Relaxed structures from a DFT study of interstitial H near the interface of HfO2 on Ge(001)

They can include metastable forms and reference structures, such as a clean host or a free molecule. Learned potentials proposed many of the starting structures, and made any amorphous part.

A periodic cell (Ge88H5Hf37O86, charge -1), relaxed in r2SCAN:
216
Lattice="11.3521 0 0 0 11.3521 0 -0.0988 -0.4446 27.7928" pbc="T T T"
Ge 11.062 8.879 0.394
Ge 0.424 2.509 0.469
Ge 8.171 5.572 0.489
Ge 5.888 7.988 0.472
Ge 2.713 0.099 0.576
Ge 8.748 0.069 0.644
Ge 5.156 3.323 0.624
Ge 3.353 5.072 0.65
Ge 9.811 7.096 1.615
Ge 7.108 9.845 1.684
Ge 4.247 1.461 1.887
Ge 1.508 4.145 1.937
Ge 4.232 6.957 1.946
Ge 1.313 9.958 1.922
Ge 10.114 1.469 2.034
Ge 6.973 4.154 2.032
Ge 5.694 -0.049 3.131
Ge 11.287 5.672 3.083
Ge 2.778 8.473 3.245
Ge 8.497 8.462 3.223
Ge 2.82 2.724 3.434
Ge 8.523 2.794 3.354
Ge 0.02 -0.042 3.476
Ge 5.665 5.646 3.453
Ge 1.334 7.018 4.615
Ge 4.25 9.951 4.605
Ge 7.099 1.295 4.688
Ge 9.943 4.289 4.694
Ge 9.886 9.841 4.743
Ge 4.244 4.182 4.803
Ge 7.099 7.096 4.766
Ge 1.43 1.363 4.882
Ge 5.697 2.725 6.147
Ge 2.72 5.622 6.051
Ge -0.017 8.412 6.115
Ge 5.636 8.573 6.061
Ge 2.872 -0.099 6.189
Ge 8.484 -0.086 6.153
Ge 11.32 2.83 6.177
Ge 8.521 5.657 6.174
Ge 3.952 7.305 7.255
Ge 1.385 9.836 7.545
Ge 4.297 1.329 7.604
Ge 9.912 1.341 7.577
Ge 7.176 4.102 7.556
Ge 1.429 4.223 7.599
Ge 9.948 7.038 7.614
Ge 7.085 9.861 7.591
H 4.926 6.264 8.189
Ge -0.03 -0.108 8.944
Ge 5.706 -0.085 9.027
Ge 2.869 2.769 9
Ge 8.552 2.754 9.014
Ge -0.001 5.601 9.023
Ge 2.747 8.452 8.983
Ge 8.525 8.453 9.034
Ge 5.87 5.338 9.17
Ge 1.414 1.301 10.335
Ge 7.132 1.339 10.437
Ge 7.151 6.966 10.423
Ge 4.249 9.805 10.363
Ge 4.279 4.112 10.535
Ge 9.986 4.155 10.45
Ge 1.38 7.011 10.472
Ge 9.97 9.863 10.496
Ge 2.82 -0.112 11.742
Ge 0.049 2.653 11.824
Ge 8.601 5.643 11.832
Ge 5.634 8.338 11.758
Ge 8.588 -0.008 11.892
Ge 5.709 2.679 11.91
Ge 2.762 5.544 11.875
Ge 0.017 8.432 11.992
Ge 7.063 9.864 13.072
Ge 4.176 1.281 13.217
Ge 7.316 4.052 13.188
Ge 4.196 6.943 13.243
Ge 1.349 4.109 13.308
Ge 1.501 9.908 13.336
Ge 10.049 1.321 13.428
Ge 9.957 6.97 13.437
Ge 5.899 5.606 14.31
Ge 5.516 11.093 14.466
Ge 10.87 5.046 14.595
Ge 8.199 8.323 14.556
Ge 3.18 8.694 14.632
Ge 2.636 2.504 14.677
Ge 9.157 3.257 14.667
O 6.759 7.192 14.717
Ge 0.268 0.056 14.895
O 4.408 9.912 15.277
O 1.469 1.326 15.532
H 6.334 0.411 15.588
O 5.813 5.177 16.031
H -0.03 5.256 16.028
O 3.526 2.826 16.131
O 2.55 8.434 16.228
O 7.964 8.787 16.261
O 10.868 10.769 16.322
O 8.77 2.969 16.391
O 2.965 5.613 16.356
O 8.432 5.898 16.681
Hf 6.54 7.09 16.866
O -0.027 7.895 17.029
O 4.9 7.997 17.25
O 4.278 0.498 17.314
Hf 1.801 6.886 17.434
O 8.033 0.481 17.477
O 5.767 2.993 17.492
Hf 7.478 4.151 17.485
Hf 3.96 4.388 17.541
O 2.039 10.631 17.534
Hf 3.966 9.76 17.569
Hf 2.388 1.297 17.697
Hf 6.149 1.059 17.93
O 0.224 5.642 17.951
Hf 0.209 9.702 18.03
O 2.169 3.321 18.098
Hf 8.134 9.806 18.146
Hf 9.788 6.712 18.208
O 6.067 10.238 18.18
O 5.813 5.583 18.376
Hf 9.69 1.557 18.474
O 7.577 7.681 18.528
O 0.461 1.207 18.557
O 9.82 8.618 18.845
O 9.822 10.9 18.818
O 2.781 5.667 18.888
O 1.856 8.327 18.888
O 8.008 2.697 19.001
O 10.425 3.471 18.977
O 8.291 5.233 18.982
Hf 0.875 4.248 19.291
O 3.924 9.887 19.584
O 2.849 1.116 19.734
O 5.718 0.946 19.836
O 4.217 3.749 19.848
Hf 6.749 6.416 19.941
O 0.544 10.207 20.055
O 7.723 10.174 20.12
O 10.186 6.153 20.189
Hf 9.027 4.002 20.48
O 5.932 8.147 20.506
Hf 0.961 0.853 20.642
O 10.053 1.364 20.59
Hf 5.723 10.225 20.578
O 1.231 2.867 20.828
Hf 3.378 5.429 20.84
Hf 2.393 9.098 20.753
Hf 4.402 2.073 20.869
Hf 9.561 10.401 20.937
O 1.217 5.443 21.002
O 7.812 5.413 21.348
O 3.319 7.353 21.327
O 5.336 5.773 21.48
O 10.434 3.905 21.912
Hf 10.963 6.758 21.932
O 9.528 8.587 21.896
O 4.153 9.542 22.043
O 2.001 10.846 21.973
O 8.039 3.001 22.072
O 0.885 8.329 22.138
O 5.418 0.32 22.204
O 8.355 0.137 22.34
O 10.891 -0.123 22.354
Hf 5.143 7.757 22.402
O 3.201 1.749 22.461
O 5.325 3.13 22.46
O 3.02 4.387 22.519
Hf 0.996 3.892 22.628
Hf 9.665 1.838 22.731
O 6.73 9.226 22.703
Hf 6.736 4.487 22.785
Hf 3.638 -0.117 23.284
O 9.527 6.45 23.349
O 0.345 2.056 23.397
O 6.763 6.71 23.369
Hf 0.586 9.892 23.449
O 0.628 5.726 23.516
Hf 8.369 8.215 23.63
Hf 6.804 -0.168 23.72
Hf 3.853 3.198 23.949
O 4.582 7.489 24.324
O 2.421 9.898 24.302
O 9.559 3.416 24.423
O 10.316 9.074 24.428
O 9.246 0.989 24.593
O 4.996 10.435 24.606
O 6.688 1.65 24.716
O 1.875 3.699 24.661
O 7.392 4.542 24.735
O 4.92 4.734 24.686
O 3.116 1.402 24.905
O 7.953 9.893 24.878
O 0.268 -0.123 25.123
Hf 9.38 5.391 25.061
Hf 1.139 1.729 25.243
Hf 6.081 6.319 25.287
Hf 1.453 5.751 25.429
O 8.122 7.01 25.457
Hf 3.675 8.895 25.548
Hf 8.231 2.473 25.611
Hf 9.695 10.651 25.575
O 2.167 7.555 25.66
O 11.008 5.754 26.159
O 11.194 2.504 26.637
O 5.237 7.846 26.629
O 8.639 4.132 26.94
O 2.642 5.001 26.877
H 0.281 8.082 26.868
O 8.485 0.628 26.967
H 5.539 2.513 26.998
O 3.387 9.968 27.226
O 1.572 0.906 27.534
O 6.653 6.048 27.558
O 9.86 9.828 27.559

A periodic cell (Ge88H5Hf37O86, net moment 1 μB), relaxed in r2SCAN:
216
Lattice="11.3521 0 0 0 11.3521 0 -0.0988 -0.4446 27.7928" pbc="T T T"
Ge 11.064 8.864 0.387
Ge 0.41 2.5 0.47
Ge 8.176 5.558 0.501
Ge 5.879 7.986 0.477
Ge 2.707 0.083 0.581
Ge 8.74 0.052 0.64
Ge 5.149 3.296 0.639
Ge 3.341 5.058 0.653
Ge 9.82 7.081 1.622
Ge 7.095 9.837 1.689
Ge 4.235 1.437 1.903
Ge 1.497 4.135 1.939
Ge 4.228 6.943 1.944
Ge 1.307 9.944 1.922
Ge 10.104 1.451 2.031
Ge 6.967 4.141 2.035
Ge 11.277 5.651 3.095
Ge 2.775 8.458 3.237
Ge 8.495 8.453 3.222
Ge 5.686 11.285 3.154
Ge 2.813 2.717 3.44
Ge 8.519 2.783 3.35
Ge 0.016 -0.053 3.475
Ge 5.661 5.638 3.454
Ge 1.325 7.009 4.604
Ge 4.24 9.924 4.618
Ge 7.094 1.288 4.686
Ge 9.932 4.271 4.697
Ge 9.88 9.834 4.74
Ge 4.241 4.175 4.802
Ge 7.101 7.086 4.761
Ge 1.425 1.352 4.881
Ge 5.691 2.72 6.143
Ge 2.714 5.608 6.052
Ge 11.327 8.408 6.111
Ge 5.652 8.556 6.075
Ge 2.868 -0.099 6.192
Ge 8.484 -0.091 6.153
Ge 11.323 2.82 6.179
Ge 8.52 5.655 6.169
Ge 3.947 7.296 7.273
Ge 7.176 4.097 7.545
Ge 1.377 9.836 7.544
Ge 4.297 1.325 7.603
Ge 9.912 1.336 7.572
Ge 1.421 4.218 7.6
Ge 9.948 7.031 7.609
Ge 7.085 9.866 7.596
H 4.93 6.259 8.193
Ge -0.026 -0.102 8.948
Ge 5.704 -0.084 9.031
Ge 2.867 2.768 8.988
Ge 8.555 2.75 9.013
Ge -0.001 5.603 9.024
Ge 2.738 8.46 9.001
Ge 8.534 8.462 9.019
Ge 5.889 5.331 9.178
Ge 1.417 1.308 10.332
Ge 7.131 1.342 10.434
Ge 9.986 4.158 10.447
Ge 7.148 6.994 10.407
Ge 4.247 9.814 10.37
Ge 4.26 4.119 10.522
Ge 1.374 7.015 10.477
Ge 9.966 9.868 10.491
Ge 2.82 -0.101 11.746
Ge 0.051 2.663 11.823
Ge 8.595 5.653 11.815
Ge 5.634 8.352 11.762
Ge 8.592 0.002 11.891
Ge 5.709 2.696 11.893
Ge 2.76 5.555 11.878
Ge 0.015 8.444 11.989
Ge 7.066 9.876 13.071
Ge 4.175 1.304 13.206
Ge 7.313 4.067 13.169
Ge 4.201 6.951 13.245
Ge 1.347 4.119 13.309
Ge 1.5 9.916 13.335
Ge 10.056 1.33 13.425
Ge 9.947 6.979 13.42
Ge 5.903 5.612 14.308
Ge 5.522 11.119 14.459
Ge 9.151 3.268 14.648
Ge 10.861 5.06 14.588
Ge 8.197 8.331 14.554
Ge 3.186 8.708 14.632
Ge 2.638 2.519 14.681
O 6.761 7.199 14.706
Ge 0.275 0.066 14.9
O 4.402 9.943 15.256
O 1.479 1.333 15.526
H 6.338 0.431 15.583
O 5.826 5.178 16.023
H -0.038 5.278 16.02
O 3.54 2.84 16.12
O 2.556 8.444 16.223
O 7.972 8.794 16.255
O 10.873 10.777 16.322
O 8.745 2.98 16.358
O 2.974 5.623 16.353
O 8.441 5.908 16.672
Hf 6.547 7.095 16.863
O -0.02 7.901 17.022
O 4.914 8.023 17.218
O 4.29 0.513 17.32
Hf 1.805 6.893 17.431
O 8.044 0.484 17.479
O 5.766 3.004 17.497
Hf 7.477 4.157 17.477
Hf 3.962 4.394 17.542
O 2.048 10.635 17.532
Hf 3.982 9.778 17.57
Hf 2.395 1.298 17.713
Hf 6.166 1.074 17.946
O 0.229 5.642 17.936
Hf 0.217 9.704 18.035
O 2.173 3.324 18.093
Hf 8.14 9.809 18.148
Hf 9.795 6.712 18.2
O 6.074 10.251 18.182
O 5.812 5.597 18.366
Hf 9.7 1.552 18.486
O 7.577 7.689 18.524
O 0.468 1.204 18.563
O 9.826 8.616 18.842
O 9.829 10.896 18.825
O 2.781 5.669 18.887
O 1.854 8.329 18.888
O 8.01 2.698 18.988
O 10.43 3.471 18.97
O 8.292 5.239 18.973
Hf 0.878 4.254 19.288
O 3.929 9.886 19.583
O 2.855 1.116 19.742
O 5.725 0.953 19.848
O 4.22 3.751 19.852
Hf 6.751 6.422 19.936
O 0.553 10.21 20.058
O 7.726 10.175 20.122
O 10.196 6.142 20.181
Hf 9.034 4.01 20.471
O 5.935 8.15 20.506
O 10.055 1.366 20.594
Hf 5.726 10.229 20.582
Hf 0.965 0.855 20.654
O 1.235 2.871 20.823
Hf 3.38 5.429 20.842
Hf 2.395 9.099 20.753
Hf 4.406 2.078 20.879
Hf 9.562 10.396 20.942
O 1.22 5.444 21.003
O 7.818 5.421 21.341
O 3.323 7.354 21.326
O 5.34 5.774 21.476
O 10.435 3.912 21.909
Hf 10.962 6.755 21.928
O 9.527 8.581 21.896
O 4.154 9.544 22.043
O 2.002 10.845 21.98
O 8.041 3.005 22.062
O 0.884 8.326 22.136
O 5.417 0.322 22.211
O 8.354 0.138 22.342
O 10.89 -0.129 22.356
Hf 5.143 7.758 22.4
O 3.201 1.751 22.467
O 5.325 3.137 22.473
O 3.023 4.393 22.527
Hf 0.998 3.894 22.622
Hf 9.66 1.837 22.728
O 6.731 9.225 22.706
Hf 6.746 4.489 22.775
Hf 3.637 -0.118 23.289
O 9.524 6.447 23.347
O 0.345 2.052 23.385
O 6.76 6.705 23.372
Hf 0.587 9.886 23.449
O 0.624 5.728 23.517
Hf 8.369 8.212 23.631
Hf 6.802 -0.172 23.723
Hf 3.851 3.202 23.958
O 4.583 7.488 24.326
O 2.422 9.89 24.305
O 9.558 3.413 24.421
O 10.316 9.069 24.43
O 9.249 0.987 24.596
O 4.995 10.432 24.612
O 6.689 1.645 24.722
O 1.865 3.699 24.66
O 7.39 4.538 24.731
O 4.905 4.73 24.726
O 3.106 1.402 24.912
O 7.954 9.889 24.88
O 0.27 -0.127 25.127
Hf 9.379 5.391 25.056
Hf 1.13 1.73 25.231
Hf 6.078 6.314 25.285
Hf 1.447 5.747 25.428
O 8.121 7.004 25.461
Hf 3.675 8.89 25.547
Hf 8.23 2.471 25.608
Hf 9.695 10.646 25.574
O 2.168 7.547 25.673
O 11.003 5.751 26.162
O 11.187 2.493 26.64
O 5.235 7.834 26.635
O 8.631 4.127 26.946
O 2.625 4.982 26.886
H 0.285 8.071 26.861
O 8.484 0.614 26.971
H 5.53 2.473 27.016
O 3.389 9.959 27.235
O 1.565 0.898 27.562
O 6.671 6.059 27.59
O 9.849 9.805 27.567

A periodic cell (Ge88H5Hf37O86, net moment 1 μB), relaxed in r2SCAN:
216
Lattice="11.3521 0 0 0 11.3521 0 -0.0988 -0.4446 27.7928" pbc="T T T"
Ge 11.073 8.852 0.395
Ge 0.438 2.491 0.496
Ge 8.193 5.542 0.506
Ge 5.894 7.981 0.479
Ge 8.748 0.045 0.648
Ge 2.716 0.064 0.612
Ge 5.144 3.244 0.665
Ge 3.343 5.026 0.67
Ge 9.844 7.065 1.643
Ge 7.108 9.819 1.701
Ge 4.23 6.936 1.925
Ge 1.315 9.92 1.94
Ge 4.233 1.407 1.98
Ge 10.116 1.442 2.038
Ge 1.528 4.114 2.001
Ge 6.979 4.112 2.02
Ge 11.292 5.628 3.136
Ge 8.523 8.454 3.233
Ge 5.685 11.213 3.199
Ge 2.777 8.429 3.255
Ge 8.522 2.761 3.356
Ge 5.706 5.659 3.403
Ge 0.036 -0.054 3.483
Ge 2.852 2.729 3.529
Ge 1.322 7.011 4.645
Ge 7.126 1.218 4.676
Ge 9.929 4.246 4.714
Ge 4.241 9.845 4.683
Ge 7.123 7.084 4.752
Ge 9.903 9.831 4.753
Ge 1.436 1.337 4.909
Ge 4.396 4.31 4.95
Ge 5.745 2.616 6.147
H 5.215 5.129 6.148
Ge 2.698 5.641 6.14
Ge 11.315 8.399 6.133
Ge 11.31 2.792 6.191
Ge 8.504 5.629 6.166
Ge 5.642 8.443 6.153
Ge 2.861 11.221 6.214
Ge 8.494 11.228 6.168
Ge 7.097 4.133 7.549
Ge 4.285 1.299 7.615
Ge 9.888 1.333 7.584
Ge 1.39 4.193 7.611
Ge 4.176 7.016 7.552
Ge 9.925 7.013 7.611
Ge 1.391 9.794 7.571
Ge 7.073 9.843 7.596
Ge 5.621 5.563 8.928
Ge -0.027 -0.116 8.959
Ge 5.693 -0.104 9.042
Ge 2.853 2.764 8.987
Ge 8.516 2.777 9.014
Ge -0.014 5.601 9.034
Ge 2.785 8.405 9.019
Ge 8.517 8.457 9.021
Ge 1.402 1.311 10.335
Ge 7.054 6.991 10.328
Ge 7.114 1.347 10.427
Ge 4.236 4.196 10.449
Ge 9.965 4.156 10.449
Ge 4.218 9.822 10.394
Ge 1.357 7.026 10.487
Ge 9.944 9.868 10.49
Ge 2.797 -0.089 11.759
Ge 0.036 2.67 11.826
Ge 5.679 2.746 11.829
Ge 8.52 5.653 11.752
Ge 5.619 8.362 11.761
Ge 8.573 0.012 11.888
Ge 2.733 5.559 11.879
Ge -0.01 8.453 11.982
Ge 7.277 4.077 13.143
Ge 7.044 9.891 13.068
Ge 4.156 1.355 13.176
Ge 4.183 6.96 13.241
Ge 1.321 4.133 13.316
Ge 1.475 9.92 13.342
Ge 10.042 1.334 13.424
Ge 9.883 6.985 13.358
Ge 5.883 5.622 14.306
Ge 5.502 -0.194 14.436
Ge 8.176 8.345 14.545
Ge 9.116 3.277 14.616
Ge 10.808 5.084 14.551
Ge 3.177 8.724 14.629
Ge 2.619 2.538 14.685
O 6.747 7.207 14.705
Ge 0.261 0.075 14.91
O 4.379 9.985 15.237
O 1.475 1.336 15.529
H 6.318 0.461 15.567
O 5.828 5.181 16.022
H 11.255 5.34 15.978
O 3.533 2.842 16.124
O 2.567 8.453 16.228
O 8.708 2.994 16.324
O 7.974 8.799 16.252
O 10.87 10.789 16.339
O 2.982 5.627 16.355
O 8.443 5.917 16.67
Hf 6.552 7.099 16.859
O -0.011 7.906 17.019
O 4.928 8.045 17.202
O 4.301 0.526 17.329
Hf 1.81 6.897 17.429
O 8.057 0.486 17.483
O 5.763 3.011 17.503
Hf 7.475 4.163 17.471
Hf 3.964 4.396 17.546
O 2.056 10.64 17.536
Hf 3.992 9.794 17.564
Hf 2.402 1.304 17.716
O 0.236 5.639 17.92
Hf 6.181 1.086 17.954
Hf 0.225 9.706 18.042
O 2.176 3.327 18.104
Hf 9.804 6.71 18.191
Hf 8.147 9.81 18.151
O 6.082 10.262 18.192
O 5.813 5.607 18.366
Hf 9.71 1.546 18.499
O 7.58 7.695 18.523
O 0.476 1.201 18.571
O 9.833 8.612 18.836
O 9.835 10.892 18.842
O 2.783 5.672 18.891
O 1.849 8.326 18.895
O 8.015 2.699 18.979
O 10.438 3.47 18.966
O 8.299 5.241 18.969
Hf 0.881 4.267 19.291
O 3.932 9.883 19.579
O 2.863 1.119 19.749
O 5.733 0.96 19.854
O 4.229 3.754 19.858
Hf 6.759 6.428 19.933
O 0.564 10.212 20.064
O 7.731 10.174 20.128
O 10.214 6.134 20.174
Hf 9.046 4.014 20.467
O 5.942 8.154 20.509
O 10.061 1.372 20.601
Hf 5.728 10.232 20.576
Hf 0.977 0.858 20.658
O 1.241 2.876 20.824
Hf 3.389 5.431 20.846
Hf 2.401 9.098 20.755
Hf 4.413 2.081 20.887
O 1.232 5.448 21.011
Hf 9.565 10.396 20.953
O 7.832 5.428 21.336
O 3.331 7.355 21.331
O 5.351 5.776 21.476
O 10.445 3.923 21.911
Hf 10.971 6.749 21.931
O 9.533 8.578 21.899
O 4.164 9.546 22.042
O 2.009 10.843 21.989
O 8.052 3.009 22.057
O 0.889 8.325 22.14
O 5.425 0.32 22.216
O 8.361 0.139 22.349
O 10.896 -0.128 22.363
Hf 5.152 7.759 22.403
O 3.209 1.749 22.474
O 5.335 3.142 22.485
O 3.036 4.393 22.531
Hf 1.008 3.897 22.626
Hf 9.668 1.839 22.733
O 6.742 9.219 22.716
Hf 6.762 4.492 22.767
Hf 3.645 -0.121 23.294
O 9.532 6.443 23.35
O 0.353 2.055 23.39
O 6.765 6.698 23.375
O 0.637 5.729 23.526
Hf 0.596 9.886 23.453
Hf 8.378 8.208 23.638
Hf 6.808 -0.179 23.727
Hf 3.86 3.204 23.969
O 4.592 7.491 24.329
O 2.431 9.879 24.313
O 9.563 3.408 24.424
O 10.326 9.068 24.435
O 9.26 0.984 24.603
O 5.002 10.429 24.617
O 6.694 1.637 24.729
O 1.874 3.698 24.66
O 7.39 4.532 24.726
O 4.893 4.73 24.767
O 3.113 1.401 24.919
O 7.965 9.887 24.887
O 0.28 -0.126 25.135
Hf 9.385 5.386 25.059
Hf 1.141 1.732 25.236
Hf 6.084 6.31 25.288
Hf 1.456 5.737 25.442
O 8.13 6.998 25.463
Hf 8.234 2.465 25.609
Hf 3.688 8.888 25.56
Hf 9.705 10.643 25.582
O 2.196 7.53 25.705
O 11.007 5.754 26.163
O 5.261 7.836 26.634
O 11.233 2.505 26.666
O 8.644 4.127 26.938
O 2.592 4.936 26.915
H 0.295 8.068 26.867
O 8.499 0.61 26.979
H 5.504 2.385 27.046
O 3.416 9.966 27.25
O 1.582 0.88 27.592
O 6.692 6.055 27.602
O 9.851 9.79 27.576

A periodic cell (Ge88H5Hf37O86, net moment 1 μB), relaxed in r2SCAN:
216
Lattice="11.3521 0 0 0 11.3521 0 -0.0988 -0.4446 27.7928" pbc="T T T"
Ge 11.135 8.878 0.351
Ge 0.435 2.507 0.478
Ge 8.227 5.567 0.51
Ge 5.911 7.994 0.481
Ge 2.739 0.092 0.586
Ge 8.774 0.054 0.641
Ge 5.179 3.321 0.621
Ge 3.363 5.069 0.656
Ge 9.931 7.079 1.588
Ge 7.131 9.842 1.685
Ge 4.275 1.459 1.884
Ge 4.261 6.947 1.948
Ge 1.346 9.947 1.926
Ge 10.132 1.454 2.037
Ge 1.534 4.131 1.955
Ge 6.989 4.158 2.032
Ge 5.719 -0.048 3.139
Ge -0.011 5.652 3.136
Ge 2.813 8.457 3.247
Ge 8.592 8.457 3.155
Ge 8.54 2.793 3.341
Ge 2.849 2.71 3.445
Ge 0.051 -0.052 3.474
Ge 5.686 5.648 3.467
Ge 4.271 9.956 4.594
Ge 7.122 1.295 4.682
Ge 9.951 4.266 4.704
Ge 1.398 7.01 4.663
Ge 7.22 7.096 4.674
Ge 9.916 9.835 4.734
Ge 4.263 4.17 4.814
Ge 1.455 1.339 4.89
Ge 5.921 8.725 5.875
Ge 8.533 -0.066 6.145
Ge 5.706 2.712 6.14
Ge 2.74 5.54 6.133
Ge -0.013 8.399 6.12
Ge 11.326 2.797 6.174
Ge 8.533 5.657 6.167
Ge 2.895 11.241 6.212
H 4.93 7.755 6.829
Ge 7.096 4.171 7.543
Ge 4.304 1.331 7.614
Ge 9.915 1.355 7.576
Ge 1.385 4.173 7.614
Ge 9.95 7.027 7.616
Ge 1.41 9.795 7.556
Ge 7.15 9.922 7.597
Ge 3.968 6.772 7.821
Ge -0.019 -0.118 8.955
Ge 5.688 -0.102 9.031
Ge 2.849 2.755 9.001
Ge 8.504 2.779 9.001
Ge 5.63 5.497 9.025
Ge -0.014 5.592 9.039
Ge 8.522 8.456 9.017
Ge 2.705 8.384 9.088
Ge 1.401 1.301 10.345
Ge 7.056 6.995 10.344
Ge 7.106 1.342 10.431
Ge 9.949 4.155 10.447
Ge 4.219 9.803 10.383
Ge 4.231 4.144 10.507
Ge 1.302 7.012 10.546
Ge 9.945 9.863 10.495
Ge 2.792 -0.111 11.759
Ge 0.022 2.663 11.826
Ge 8.513 5.645 11.773
Ge 5.614 8.357 11.769
Ge 8.571 0.008 11.883
Ge 5.676 2.701 11.877
Ge 2.722 5.546 11.889
Ge 11.298 8.443 12.028
Ge 7.042 9.886 13.069
Ge 4.144 1.315 13.202
Ge 7.27 4.062 13.168
Ge 4.172 6.948 13.242
Ge 1.31 4.121 13.322
Ge 10.033 1.325 13.427
Ge 9.86 6.97 13.401
Ge 1.467 9.909 13.351
Ge 5.865 5.609 14.317
Ge 5.497 -0.222 14.454
Ge 9.113 3.263 14.636
Ge 10.803 5.066 14.572
Ge 8.149 8.33 14.556
Ge 3.168 8.708 14.632
Ge 2.608 2.523 14.687
O 6.711 7.204 14.717
Ge 0.253 0.066 14.911
O 4.392 9.94 15.253
O 1.458 1.332 15.536
H 6.318 0.44 15.577
O 5.8 5.174 16.033
H 11.255 5.314 15.999
O 3.526 2.833 16.121
O 2.552 8.443 16.228
O 8.715 2.978 16.348
O 7.947 8.792 16.259
O 10.856 10.781 16.337
O 2.962 5.617 16.352
O 8.421 5.905 16.672
Hf 6.53 7.091 16.872
O -0.022 7.899 17.022
O 4.897 8.013 17.24
O 4.285 0.508 17.319
Hf 1.8 6.89 17.43
O 8.041 0.479 17.482
O 5.754 2.998 17.503
Hf 7.465 4.154 17.482
Hf 3.955 4.391 17.541
O 2.041 10.633 17.533
Hf 3.972 9.774 17.571
Hf 2.391 1.297 17.712
Hf 6.161 1.069 17.944
O 0.224 5.636 17.928
Hf 0.212 9.701 18.04
O 2.167 3.321 18.098
Hf 9.789 6.707 18.196
Hf 8.135 9.805 18.153
O 6.068 10.246 18.189
O 5.809 5.591 18.376
Hf 9.697 1.546 18.49
O 7.572 7.685 18.528
O 0.465 1.199 18.568
O 9.821 8.611 18.835
O 9.825 10.892 18.835
O 2.776 5.667 18.888
O 1.849 8.326 18.892
O 8.007 2.695 18.99
O 10.428 3.466 18.968
O 8.292 5.235 18.975
Hf 0.874 4.257 19.289
O 3.924 9.886 19.584
O 2.855 1.116 19.742
O 5.722 0.951 19.847
O 4.218 3.751 19.853
Hf 6.753 6.419 19.941
O 0.551 10.207 20.063
O 7.724 10.174 20.127
O 10.199 6.141 20.177
Hf 9.034 4.004 20.472
O 5.938 8.149 20.511
O 10.053 1.367 20.597
Hf 5.723 10.228 20.579
Hf 0.967 0.854 20.653
O 1.236 2.871 20.824
Hf 3.381 5.43 20.842
Hf 2.395 9.096 20.754
Hf 4.406 2.078 20.878
Hf 9.561 10.4 20.949
O 1.222 5.445 21.006
O 7.821 5.416 21.344
O 3.326 7.354 21.329
O 5.342 5.773 21.48
O 10.439 3.908 21.908
Hf 10.965 6.755 21.926
O 9.532 8.583 21.894
O 4.16 9.543 22.045
O 2.007 10.844 21.981
O 8.045 3.003 22.069
O 0.889 8.325 22.139
O 5.422 0.321 22.212
O 10.896 -0.124 22.359
O 8.36 0.139 22.35
Hf 5.148 7.756 22.403
O 3.205 1.75 22.469
O 5.33 3.135 22.473
O 3.027 4.394 22.528
Hf 1.002 3.895 22.624
Hf 9.669 1.84 22.731
O 6.737 9.222 22.714
Hf 6.751 4.486 22.78
Hf 3.643 -0.119 23.288
O 9.527 6.449 23.342
O 0.355 2.054 23.389
O 6.767 6.702 23.372
Hf 0.597 9.888 23.448
O 0.622 5.725 23.522
Hf 8.376 8.216 23.632
Hf 6.806 -0.173 23.725
Hf 3.857 3.204 23.958
O 4.598 7.49 24.332
O 2.432 9.887 24.306
O 9.573 3.419 24.423
O 10.325 9.072 24.427
O 9.271 0.994 24.602
O 5.001 10.433 24.614
O 6.708 1.644 24.727
O 1.875 3.702 24.664
O 7.404 4.539 24.736
O 4.919 4.729 24.724
O 3.116 1.404 24.913
O 7.964 9.895 24.883
O 0.285 -0.127 25.129
Hf 9.393 5.395 25.052
Hf 1.142 1.732 25.233
Hf 6.096 6.315 25.285
Hf 1.455 5.748 25.43
O 8.134 7.009 25.456
Hf 3.69 8.892 25.549
Hf 8.249 2.474 25.612
Hf 9.709 10.648 25.573
O 2.183 7.546 25.67
O 11.012 5.768 26.166
O 11.21 2.5 26.649
O 5.248 7.825 26.641
H 0.374 8.142 26.82
O 8.653 4.132 26.947
O 2.624 4.987 26.897
O 8.511 0.617 26.976
H 5.562 2.497 27
O 3.409 9.961 27.236
O 1.582 0.897 27.57
O 6.727 6.082 27.606
O 9.879 9.803 27.565
